a-InGaZnO4 model prepared by cooling at 3 K/ps, O atom (bonded to 1 In, 2 Ga and 1 Zn at 1.84 to 2.39 Å), defect-free, quenched sample 1 | HSE06 on r2SCAN geometries (remark: such values missed their lab check; a learned potential made the glass) | quadrupole coupling C_Q of ¹⁷O 3.23 MHz